First-principles data

According to PET-MAD-S 1.6 (machine-learned potential), Al1 Cd2 Hf1 Pd4 in P4/nmm, No. 129 (2/2 superlattice) has a bulk modulus K of 133 GPa.
According to HSE06, Ag2 In1 S4 Sc1 in I-4, No. 82 (1/1 superlattice) has a theoretical energy band gap of 2.67 eV.
At the r2SCAN level, Zn2C in Fm-3m shows a longitudinal sound speed in the polycrystalline material of 6.105 km s⁻¹, a transverse wave speed cT in a polycrystalline solid of 3.485 km s⁻¹ and a ΘD (elastic) of 512.8 K.
At the evGW0@PBEsol level, perovskite-type RbNbO3 in Amm2, No. 38 shows a theoretical energy band gap of 4.56 eV.